## Nb6AlSiC4 in P-6m2, +3% shear strain between [11-20] and [1-100]
r²SCAN results
density of states N(E) averaged over approximately EF ± 0.4 eV: 0.360 states/eV per atom
strain energy Es: 4.453 meV atom⁻¹
shearing stress: 3.563 GPa

## TiNbCN in Cm, No. 8, -1.5% biaxial strain in the (001) plane
PBEsol results
density of states N(E) averaged over approximately EF ± 0.4 eV: 0.331 states/eV per atom
strain energy Es: 8.866 meV atom⁻¹
mean in-plane stress σ∥ (positive = tensile): -9.316 GPa

## Si₁₁C in Pm, No. 6, -0.5% biaxial strain in the (001) plane
LDA results
density of states N(E) averaged over approximately EF ± 0.4 eV: 0.064 states/eV per atom

## Co₃CdN in Pm-3m, No. 221, spins ferromagnetic
PBE results
density of states N(E) averaged over approximately EF ± 0.4 eV: 0.951 states/eV per atom
near-EF spin polarization: -46.62 %
maximum local spin moment: 0.983 μB